We ran DFT-HSE06 on chalcopyrite CuAlSe2 [I-42d] (remark: with a line 81% as strong at 338 cm⁻¹) and found that its frequency of the strongest infrared line in HSE06 is 365 cm⁻¹.
When BiCuO2 [No. 11] is calculated with HSE06 with spin-orbit coupling, the spin splitting at the conduction edge in HSE06 is 0.000 meV, the band gap with spin-orbit coupling in HSE06 is 1.72 eV, the spin splitting at the valence edge in HSE06 is 0.000 meV, the linear coefficient of the valence edge's spin splitting in HSE06 is 0.00 eV Å, the linear coefficient of the conduction edge's spin splitting in HSE06 is 0.00 eV Å and the excess of the least direct gap over the band gap with spin-orbit coupling in HSE06 is 0.35 eV.
We ran DFT-r2SCAN on the Y2Rh3Ga5(211) surface [No. 72] and found that its work function is 3.99 eV.
We ran linear response in r²SCAN on CaIr4Si3 [P4/mmm] and found that its electron-phonon coupling λ is 0.30.
When CaSmAlO4 [No. 107] is calculated with DFT-r2SCAN, the formation energy is -3.49 eV per atom.
When trigonal Mg3As2 is calculated with DFT-r2SCAN, the density is 3.49 g/cm³, the energy above competing phases is 31 meV/atom and the cohesive energy is 2.94 eV/atom. Experimentally, Mg3As2 (cubic, Ia-3) has a density of 3.148 g/cm³ (298 K).
When Sc2HgN [No. 63] is calculated with r²SCAN, Reuss's bound at 300 K, the Reuss bulk modulus at 300 K by r2SCAN is 108.7 GPa.
When MgSc2O4 [Fd-3m] is calculated with DFT-HSE06, the computed least direct gap is 5.72 eV.